Calculated properties

harmonic transition-state theory on r2SCAN+rVV10//rev-vdW-DF2 predicts that *CH3CCHCCH → *CH3CCH + *CHC on the Si-terminated (111) facet of NiSi2 (remark: the same calculation in rev-vdW-DF2 missed its lab check on barriers) has a log10 kf(200 °C) in s⁻¹ of -7.9, a log10 kf(300 °C) in s⁻¹ of -4.1, a log10 kf(400 °C) in s⁻¹ of -1.4 and a log10 of the site-normalized backward rate constant in s⁻¹ at unit coverages, 300 °C of 7.4.
harmonic transition-state theory on RPBE//rev-vdW-DF2 gives CH3CH* → CH3C* + H* on the Si-terminated CoSi2(111) surface a log10 kf(200 °C) in s⁻¹ of 0.6, a log10 kf(300 °C) in s⁻¹ of 2.9, a log10 kf(400 °C) in s⁻¹ of 4.5 and a log10 of the site-normalized backward rate constant in s⁻¹ at unit coverages, 300 °C of 6.8.
harmonic transition-state theory on RPBE//rev-vdW-DF2 predicts that SiF2I2* dissociation to SiFI2* + F* over the hexagonal MoSi2(10-11) surface with Si termination (remark: the reactant is unbound in this method, so this means little) has a log10 kf(200 °C) in s⁻¹ of 1.3, a log10 kf(300 °C) in s⁻¹ of 3.3 and a log10 kf(400 °C) in s⁻¹ of 4.6.
harmonic transition-state theory on r2SCAN+rVV10//rev-vdW-DF2 predicts that SiH3Cl_ad → SiH3_ad + Cl_ad on RhSi(011) (MnP-type, Si-terminated, axes b < a < c) (remark: the same calculation in rev-vdW-DF2 missed its lab check on barriers; the saddle is mainly another motion than the bond's breaking) has a log10 kf(200 °C) in s⁻¹ of 12.1, a log10 kf(300 °C) in s⁻¹ of 12.1, a log10 kf(400 °C) in s⁻¹ of 12.1, a log10 of the site-normalized backward rate constant in s⁻¹ at unit coverages, 300 °C of 1.6 and a log10 of the fraction of gas-phase collisions with the surface that lead to reaction at 300 °C of 0.0.
harmonic transition-state theory on optB88-vdW//rev-vdW-DF2 predicts that the reaction TiBr* + H* → Ti* + HBr* on Al-terminated γ-TiAl(110) (remark: the same calculation in rev-vdW-DF2 missed its lab check on barriers; only an estimate, as no saddle converged) has a log10 of the site-normalized forward rate constant in s⁻¹ at unit coverages, 200 °C of -14.6, a log10 of the site-normalized forward rate constant in s⁻¹ at unit coverages, 300 °C of -9.8, a log10 of the site-normalized forward rate constant in s⁻¹ at unit coverages, 400 °C of -6.4 and a log10 of the site-normalized backward rate constant in s⁻¹ at unit coverages, 300 °C of 12.1.
harmonic transition-state theory on rev-vdW-DF2 predicts that the elementary step CH3NC(CH3)NCH2* → CH3CNCH2* + CH3N* on NiSi(111) with mixed Ni/Si termination (remark: this method missed its lab check on barriers; the surface itself rearranges) has a log10 kf(200 °C) in s⁻¹ of 1.2, a log10 kf(300 °C) in s⁻¹ of 3.2, a log10 kf(400 °C) in s⁻¹ of 4.6, a log10 of the site-normalized backward rate constant in s⁻¹ at unit coverages, 300 °C of 0.2 and a log10 of the fraction of gas-phase collisions with the surface that lead to reaction at 300 °C of 0.0.
harmonic transition-state theory on rev-vdW-DF2 gives SiI3* → SiI2* + I* on Si-terminated TiSi(210) (b < c < a) (remark: this method missed its lab check on barriers; an adsorbate has partly split; further bonds break past the saddle) a log10 kf(200 °C) in s⁻¹ of 11.8, a log10 kf(300 °C) in s⁻¹ of 11.9 and a log10 kf(400 °C) in s⁻¹ of 11.9.
harmonic transition-state theory on rev-vdW-DF2 predicts that AlF2I* → AlF2* + I* on the Al-terminated Al3Ti(110) surface (remark: this method missed its lab check on barriers) has a log10 kf(200 °C) in s⁻¹ of 10.2, a log10 kf(300 °C) in s⁻¹ of 10.6, a log10 kf(400 °C) in s⁻¹ of 11.0, a log10 of the site-normalized backward rate constant in s⁻¹ at unit coverages, 300 °C of 11.9 and a log10 of the fraction of gas-phase collisions with the surface that lead to reaction at 300 °C of 0.0.
harmonic transition-state theory on r2SCAN+rVV10//rev-vdW-DF2 predicts that the elementary step Rh(CH3C(O)CC(CH3)O)(CO)2* → Rh(CO)2* + CH3C(O)CC(CH3)O* over Al–Rh-terminated RhAl(110) (remark: the same calculation in rev-vdW-DF2 missed its lab check on barriers) has a log10 kf(200 °C) in s⁻¹ of 11.6, a log10 kf(300 °C) in s⁻¹ of 11.7, a log10 kf(400 °C) in s⁻¹ of 11.8 and a log10 of the site-normalized backward rate constant in s⁻¹ at unit coverages, 300 °C of 5.9.
harmonic transition-state theory on RPBE//rev-vdW-DF2 gives the reaction Ru(CH3)F4* → RuF4* + CH3* on Ru(0001) (remark: further bonds break past the saddle) a log10 kf(200 °C) in s⁻¹ of 9.0, a log10 kf(300 °C) in s⁻¹ of 9.6, a log10 kf(400 °C) in s⁻¹ of 10.1 and a log10 of the site-normalized backward rate constant in s⁻¹ at unit coverages, 300 °C of 6.8.
harmonic transition-state theory on optB88-vdW//rev-vdW-DF2 gives the reaction PF2* → PF* + F* on Al/Co-terminated CoAl(110) (remark: the same calculation in rev-vdW-DF2 missed its lab check on barriers) a log10 kf(200 °C) in s⁻¹ of 10.9, a log10 kf(300 °C) in s⁻¹ of 11.2, a log10 kf(400 °C) in s⁻¹ of 11.4 and a log10 of the site-normalized backward rate constant in s⁻¹ at unit coverages, 300 °C of 10.3.
harmonic transition-state theory on RPBE//rev-vdW-DF2 gives *Al(CH3)Cl → *AlCl + *CH3 on the Al-terminated (110) facet of Al3Ta (remark: the saddle has no imaginary mode on a rigid slab) a log10 kf(200 °C) in s⁻¹ of 6.2, a log10 kf(300 °C) in s⁻¹ of 7.3, a log10 kf(400 °C) in s⁻¹ of 8.2 and a log10 of the site-normalized backward rate constant in s⁻¹ at unit coverages, 300 °C of 12.3.
harmonic transition-state theory on optB88-vdW//rev-vdW-DF2 predicts that the elementary step *CH3C(O)2CHC(CH3)O → *acac + *O over Rh(111) (acac: acetylacetonate) (remark: the same calculation in rev-vdW-DF2 missed its lab check on barriers) has a log10 kf(200 °C) in s⁻¹ of 10.8, a log10 kf(300 °C) in s⁻¹ of 11.0, a log10 kf(400 °C) in s⁻¹ of 11.2 and a log10 of the site-normalized backward rate constant in s⁻¹ at unit coverages, 300 °C of 3.5.
harmonic transition-state theory on optB88-vdW//rev-vdW-DF2 gives the reaction Al(EtCp)(CH3)* → Al(CH3)* + (EtCp)* on Al/Ir-terminated IrAl(110) (remark: the same calculation in rev-vdW-DF2 missed its lab check on barriers) a log10 kf(200 °C) in s⁻¹ of 10.5, a log10 kf(300 °C) in s⁻¹ of 10.9, a log10 kf(400 °C) in s⁻¹ of 11.2 and a log10 of the site-normalized backward rate constant in s⁻¹ at unit coverages, 300 °C of 9.0.
harmonic transition-state theory on RPBE//rev-vdW-DF2 predicts that the reaction CH2CHCHCH* → CHCHCHCH* + H* on Al-terminated θ-CuAl2(001) has a log10 kf(200 °C) in s⁻¹ of 1.1, a log10 kf(300 °C) in s⁻¹ of 3.3, a log10 kf(400 °C) in s⁻¹ of 4.8 and a log10 of the site-normalized backward rate constant in s⁻¹ at unit coverages, 300 °C of 7.8.
harmonic transition-state theory on r2SCAN+rVV10//rev-vdW-DF2 gives the elementary step SiFI3* → SiI3* + F* on the Ni-terminated (100) surface of δ-Ni2Si (axes b < a < c) (remark: the same calculation in rev-vdW-DF2 missed its lab check on barriers; only an estimate, as no saddle converged; further bonds break past the saddle) a log10 kf(200 °C) in s⁻¹ of 8.3, a log10 kf(300 °C) in s⁻¹ of 9.1, a log10 kf(400 °C) in s⁻¹ of 9.7, a log10 of the site-normalized backward rate constant in s⁻¹ at unit coverages, 300 °C of 2.3 and a log10 of the fraction of gas-phase collisions with the surface that lead to reaction at 300 °C of 0.0.
harmonic transition-state theory on rev-vdW-DF2 gives the bond scission of adsorbed CH2CHCHCH2 that gives CH2CHCCH2* and H* on iridium (211) (remark: this method missed its lab check on barriers) a log10 kf(200 °C) in s⁻¹ of 4.8, a log10 kf(300 °C) in s⁻¹ of 6.2, a log10 kf(400 °C) in s⁻¹ of 7.2, a log10 of the site-normalized backward rate constant in s⁻¹ at unit coverages, 300 °C of 7.5 and a log10 of the fraction of gas-phase collisions with the surface that lead to reaction at 300 °C of 0.0.
harmonic transition-state theory on RPBE//rev-vdW-DF2 predicts that the surface reaction CH3C(C)CH3(ads) → CH3C(C)CH2(ads) + H(ads) on the Mo/N-terminated (001) plane of β-Mo2N has a log10 kf(200 °C) in s⁻¹ of 4.0, a log10 kf(300 °C) in s⁻¹ of 5.5, a log10 kf(400 °C) in s⁻¹ of 6.5 and a log10 of the site-normalized backward rate constant in s⁻¹ at unit coverages, 300 °C of 6.1.
harmonic transition-state theory on r2SCAN+rVV10//rev-vdW-DF2 predicts that the reaction cyclo[CCCCHCH]* → CCHCHCC* on Sc/Si-terminated ScSi(010) (axes c < a < b) (remark: the same calculation in rev-vdW-DF2 missed its lab check on barriers) has a log10 kf(200 °C) in s⁻¹ of 1.4, a log10 kf(300 °C) in s⁻¹ of 3.5, a log10 kf(400 °C) in s⁻¹ of 4.9 and a lg(k_rev/s⁻¹) at 300 °C of 10.3.
harmonic transition-state theory on rev-vdW-DF2 gives the dissociation of Ni(acac)2* into Ni(CH3C(O)CHC(CH2)O)(acac)* and H* on the Ni(111) surface (acac: acetylacetonate) (remark: this method missed its lab check on barriers) a log10 kf(200 °C) in s⁻¹ of 10.3, a log10 kf(300 °C) in s⁻¹ of 10.9, a log10 kf(400 °C) in s⁻¹ of 11.4, a log10 of the site-normalized backward rate constant in s⁻¹ at unit coverages, 300 °C of 6.9 and a log10 of the fraction of gas-phase collisions with the surface that lead to reaction at 300 °C of 0.0.
harmonic transition-state theory on rev-vdW-DF2 predicts that the elementary step PtF* + H* → HF* + Pt* on PtSi(011) with Si termination (axis order b < a < c) (remark: this method missed its lab check on barriers) has a log10 of the site-normalized forward rate constant in s⁻¹ at unit coverages, 200 °C of -1.2, a log10 of the site-normalized forward rate constant in s⁻¹ at unit coverages, 300 °C of 1.2, a log10 of the site-normalized forward rate constant in s⁻¹ at unit coverages, 400 °C of 2.8 and a log10 of the site-normalized backward rate constant in s⁻¹ at unit coverages, 300 °C of 5.9.
harmonic transition-state theory on RPBE//rev-vdW-DF2 predicts that the reaction SiClCH2CHCH2* → SiCH2CHCH2* + Cl* on Co/Si-terminated CoSi(100) (remark: close to its periodic image, so may depend on the cell's size) has a log10 kf(200 °C) in s⁻¹ of 9.1, a log10 kf(300 °C) in s⁻¹ of 9.8, a log10 kf(400 °C) in s⁻¹ of 10.3 and a log10 of the site-normalized backward rate constant in s⁻¹ at unit coverages, 300 °C of 11.0.
harmonic transition-state theory on rev-vdW-DF2 predicts that CH3O* → HCHO* + H* on the Si-terminated C54-TiSi2(111) surface (remark: this method missed its lab check on barriers) has a log10 kf(200 °C) in s⁻¹ of -0.4, a log10 kf(300 °C) in s⁻¹ of 1.8, a log10 kf(400 °C) in s⁻¹ of 3.4 and a log10 of the site-normalized backward rate constant in s⁻¹ at unit coverages, 300 °C of 5.2.
harmonic transition-state theory on RPBE//rev-vdW-DF2 predicts that the reaction CH2CH* → CH2* + CH* on Si-terminated tetragonal WSi2(112) (remark: the surface itself rearranges) has a log10 kf(200 °C) in s⁻¹ of 4.1, a log10 kf(300 °C) in s⁻¹ of 5.7, a log10 kf(400 °C) in s⁻¹ of 6.8 and a log10 of the site-normalized backward rate constant in s⁻¹ at unit coverages, 300 °C of 2.9.